DFT results

GGA-PBEsol run on orthorhombic NdRe4Si2 (No. 65) finished: PBEsol (∂P/∂T)_V at room temperature = 3.17 MPa/K, magnitude of the PBEsol mean coefficient of linear thermal expansion αL at room temperature = 5.7 10⁻⁶/K
GGA-PBEsol run on tetragonal ZrTa (No. 129) finished: PBEsol (∂P/∂T)_V at room temperature = 2.26 MPa/K